DFT results

AgSnF8 (C2, monoclinic) was studied in r²SCAN, where its largest site-resolved magnetic moment equals 0.36 Bohr magnetons, its volume magnetization μ0M equals 0.00 T and its energetic preference for ferromagnetism over the lowest-lying alternative ordering equals -28 meV per magnetic atom. MnGaF6 (P2/m, monoclinic) was studied in r2SCAN+U (remark: the magnetic order is undecided), where its largest site-resolved magnetic moment equals 3.30 Bohr magnetons, its volume magnetization μ0M equals 0.44 T and its energetic preference for ferromagnetism over the lowest-lying alternative ordering equals 0.9 meV per magnetic atom. K3Ni2Cl2F5 (I4/mmm) was studied in r²SCAN, where its largest site-resolved magnetic moment equals 1.66 Bohr magnetons, its volume magnetization μ0M equals 0.00 T and its energetic preference for ferromagnetism over the lowest-lying alternative ordering equals -85 meV per magnetic atom. Within r2SCAN+rVV10, RbV2HS2 (P4/mmm) is found to have a largest site-resolved magnetic moment of 1.61 Bohr magnetons, a volume magnetization μ0M of 0.00 T and an energetic preference for ferromagnetism over the lowest-lying alternative ordering of -395 meV per magnetic atom.